Simulation summary

- α-cristobalite SiO2(101) with 4.9 Q³ silanols/nm², C atom (in C6H19AlN3; bonded to 3 H and N; C-N 1.44 Å; one of 4 alike) of reacted Al(NMe2)3 (turned into C6H19AlN3 (with H from the slab, on O)), at a coverage of 0.61/nm²: r2SCAN ΔSCF on r2SCAN+rVV10 geometries (remark: its lab check passed, but had no case like this; other products may be lower) C 1s BE (vs. E_vac of the adsorbate-free surface, one-point calibration to experiment) 291.18 eV
- p(2×2)-O/Ir(111) (0.25 ML, fcc hollow), C atom (in C5H4N; bonded to H, N and C) of reacted pyridine (split into C5H4N (on Ir and O) and H (on Ir)), at a coverage of 0.98/nm²: RPBE ΔSCF on r2SCAN+rVV10 geometries (remark: its lab check passed, but had no case like this; other products may be lower) C 1s XPS peak position on a Fermi-referenced binding-energy scale calibrated with one measured line 284.60 eV
- bare Rh(111), C atom (in C2H6N; bonded to 3 H and N; one of 2 alike) of the adsorbed product of the step Hf(NMe2)4 → Hf(NMe2)3* + NMe2*, coverage 1.01 per nm²: PBEsol ΔSCF on r2SCAN+rVV10 geometries (remark: its lab check passed, but had no case like this; the product may have lower forms) C 1s XPS peak position on a Fermi-referenced binding-energy scale calibrated with one measured line 285.10 eV
- bare Si(100) p(2×2) surface with tilted dimers, C atom (in CH3; bonded to 3 H, and to Si of the surface) of reacted SiMe3(OMe) (split into C3H9OSi (on Si) and CH3 (on Si)), at a coverage of 0.85/nm²: r2SCAN ΔSCF on r2SCAN+rVV10 geometries (remark: its lab check passed, but had no case like this; other products may be lower) C 1s BE (vs. E_vac of the adsorbate-free surface, one-point calibration to experiment) 288.86 eV